First-principles data

| Formula | Space group | System | Method | Remark | Result |
|---|---|---|---|---|---|
| tetragonal SnCd3Te4 | I-42m, #121 | - | DFT-LDA | - | conduction-band effective mass 0.23 m_0 |
| tetragonal NbRhCoZn | I-4m2, #119 | pressure: 20 GPa | r²SCAN | - | lattice parameter along the a axis 3.890 Å; unit-cell parameter c 6.674 Å; ρ_calc 10.53 g/cm3; mean nearest-neighbour distance 2.563 Å; ⟨d_NN⟩ (Nb site, 12-fold coordination) 2.625 Å |
| tetragonal ordered Al2Sn0.5Si0.5Te | I-4, #82 | - | HSE | - | calculated E_g^dir 1.535 eV |
| tetragonal Bi2OS2 | P4/nmm, #129 | biaxially strained by +3% in the (001) plane | rVV10 | without LO-TO splitting | highest Γ-point phonon frequency 424 cm-1 |
| monoclinic YScAl2N4 | C2/m, #12 | biaxially strained by +4.5% in the (001) plane | mBJ | - | calculated electronic band gap 1.69 eV |
| tetragonal hafnium silicon selenide (HfSiSe) | P4/nmm, #129 | - | PET-OMAD-S (machine-learned potential) | - | VRH shear modulus G 74.97 GPa; VRH-averaged elastic modulus E 184.8 GPa; C11 212.3 GPa; C12 84.11 GPa; C13 77.94 GPa; C33 148.2 GPa |
| MgV2O6 | C2/m | +1.6% biaxial strain in the (001) plane | r²SCAN | doubtful: this method may have relaxed the cell to another structure than the given one | lowest q = 0 optical phonon frequency ν_opt (minus sign if imaginary) 97.79 cm-1; relative permittivity ε_r (electronic contribution, averaged over directions) 3.840 |
| tetragonal Ag4BC | P4/mmm, #123 | - | DFT-LDA | - | density of states within about 0.4 eV of the Fermi energy 0.479 states/eV per atom |
| Cd4Zn3S5Te2 | R3m | - | r²SCAN | without LO-TO splitting | highest Γ-point phonon frequency 326 cm-1 |
| VIrNi | P63/mmc | - | mBEEF | - | calculated electronic band gap 0.00 eV |
| trigonal GeSi2 | P-3m1, #164 | biaxially strained by +3% in the (0001) plane | GGA-PBEsol | without LO-TO splitting | highest Γ-point phonon frequency 465 cm-1 |
| orthorhombic ordered InP0.75Sb0.25 | Pmm2, #25 | constrained to the In4As3Sb lattice | GGA-PBEsol | - | lowest q = 0 optical phonon frequency ν_opt (minus sign if imaginary) 48.08 cm-1 |
| cubic LuAl | Pm-3m, #221 | ε_[001] = -1.6%, uniaxial | r²SCAN | - | average volume per atom 21.2 Å^3/atom |
| trigonal dititanium nitride (Ti2N) | P-3m1, #164 | - | HSEsol | - | density of states within about 0.2 eV of the Fermi energy 0.726 states/eV per atom; average electron speed at the Fermi level 2.980 10⁵ m/s |
| hexagonal Ta2AlB | P63/mmc, #194 | - | N12 | - | average volume per atom 14.9 Å^3/atom |
| LaAg2Si2 | Fmmm | - | HSE | - | density of states within about 0.4 eV of the Fermi energy 0.217 states/eV per atom |
| K2ZnGeCl6 | R3 | -1.5% biaxial strain in the (10-10) plane | DFT-LDA | - | calculated electronic band gap 3.50 eV |
| Ag4Cl3Br | Pm-3m | - | PET-MAD-S 1.6 (machine-learned potential) | - | formation energy per atom -0.61 eV/atom |
| monoclinic Bi2SSe2 | C2/m, #12 | - | GW (G0W0 from r2SCAN) | - | calculated electronic band gap 1.49 eV |
| trigonal Co7Al2 | P-3m1, #164 | - | GGA-PBEsol | - | elastic Debye temperature θ_D 452.1 K |
| K2PbSeSO8 | R3m | - | MN15-L | doubtful | conduction-band effective mass 0.93 m_0 |
| Sc4In3GaO12 | P-1 | - | vdW-DF-C09 | doubtful: it includes the strain energy of another functional's geometry | formation energy per atom -2.75 eV/atom |
| rhombohedral CuGaW2O6 | R3, #146 | biaxially strained by -0.8% in the (0001) plane | r²SCAN | - | lattice parameter along the a axis 4.810 Å; unit-cell parameter c 15.48 Å; ρ_calc 9.586 g/cm3; mean nearest-neighbour distance 1.960 Å; shortest center-to-vertex distance in the W coordination polyhedron 2.033 Å; longest W–X distance (X = first-shell neighbor) 2.085 Å |
| orthorhombic YTiNO2 | I212121, #24 | - | WC | - | hole effective mass (harmonic mean over directions) 0.860 m_0 |